Calculated properties

- MgNiH3 (Pm-3m): r²SCAN enthalpy of formation -0.2 eV per atom
- KHBr<sub>4</sub> (Cm): r²SCAN enthalpy of formation -0.7 eV per atom
- PbLaO2Cl (P4/mmm): r²SCAN enthalpy of formation -2.5 eV per atom
- gupeiite (triiron silicide): r²SCAN enthalpy of formation -0.2 eV per atom [measured: formation enthalpy -94.1 kJ/mol (298 K)]
- LaRu2AlGe (I4mm): r²SCAN enthalpy of formation -0.6 eV per atom
- technetium heptafluoride (TcF<sub>7</sub>) (Aea2): r2SCAN+rVV10 enthalpy of formation -2.0 eV per atom
- LiRu<sub>2</sub>B<sub>2</sub> (I4<sub>1</sub>/amd): r²SCAN enthalpy of formation -0.2 eV per atom
- Th<sub>2</sub>Pb (I4/mmm): r²SCAN enthalpy of formation -0.4 eV per atom
- LiAgI<sub>2</sub> (P4/mmm): r²SCAN enthalpy of formation -0.8 eV per atom
- Na6MgCH4Cl8 (F-43m): r²SCAN enthalpy of formation -1.6 eV per atom
- Mg<sub>2</sub>IrH<sub>3</sub> (I-42m): GGA-PBEsol enthalpy of formation -0.4 eV per atom
- Sr<sub>2</sub>ErGa<sub>2</sub> (P4/mbm): r²SCAN enthalpy of formation -0.3 eV per atom